one-shot HSE06 on r²SCAN+rVV10 orbitals and geometries predicts that an unsupported 6-cation-layer ZrO$_{2}$ (101) slab cleaved from the tetragonal P42/nmc phase (2 Dy on Zr sites and 1 O vacancy per 45 Å² cell, dopants in the innermost layers, clean surfaces, indices of the 3.6 × 3.6 × 5.2 Å bulk cell) (remark: not checked against measurements; the doped film is only metastable) has a Dy incorporation energy per Dy (bixbyite Dy$_{2}$O$_{3}$ in, monoclinic ZrO$_{2}$ out) of -0.198 eV per Dy.